Sc2WOs3 (P63/mmc) / r2SCAN / formation energy: -0.38 eV per atom
CsRuO3 (P6_3/mmc, #194) / r2SCAN+rVV10 / formation energy: -1.32 eV per atom
MgMn4O8 (Cm, #8) / r2SCAN+U / formation energy: -2.12 eV per atom
C2HPN2 (Cm, #8) / r2SCAN+D4 / formation energy: 0.45 eV per atom